According to r2SCAN, NaAuSe [P63/mmc] has a volume of 23.0 Å^3/atom.
According to HSE06, orthorhombic AlCo2Mo2 [Immm] has a lowest q = 0 optical phonon frequency ν_opt (minus sign if imaginary) of 60.93 1/cm.
According to HLE16, Bi6O8Se [R-3] (on the lattice of Bi6O8S) has a CBM effective mass of 0.53 m_0.
At the LDA level, tetragonal MnZnAsO [P4/nmm] (spins parallel) shows a maximum atom-resolved spin moment of 3.317 μB.
According to LDA, 2H-CuYO2 [P63/mmc] (remark: doubtful) has a direction-averaged hole mass mh (harmonic mean) of 1.565 m_0.
According to PET-OMat-S (machine-learned potential), K2CrSe2 [Ibam] (remark: not the ground state) has a formation enthalpy of -0.81 eV atom⁻¹.
At the HSE03 level, CoCrF6 [R-3] shows a maximum atom-resolved spin moment of 3.305 μB.
At the LDA level, trigonal Nb3KRb2O9 [P3m1] (at 3 GPa) shows a volume of 12.5 Å^3/atom.